Calculations on the (110) surface of Ti7MoN8 (Fm-3m) (ending in half a plane of Ti4N4 over Ti3MoN4) with DFT-r2SCAN yield a surface energy of 2.7 J/m2.
With DFT-r2SCAN, we obtain for the neutral C vacancy (VC) in C₃NTi₄ (Pm3̄m, no. 221) (C-rich regime) a unrelaxed formation energy of 1.48 eV and a change of net moment of 0.0 μB.